DFT results

formula & symmetry & method & remark & highest zone-center phonon [cm⁻¹] \\
\hline
LaScIn₂O₆ & No. 187 & DFT-PBE & without LO-TO splitting & 598 \\